1. Cu2AuAl (Fm-3m): PBEsol (remark: without LO-TO splitting) maximum zone-center phonon frequency (no LO-TO splitting) 240 cm⁻¹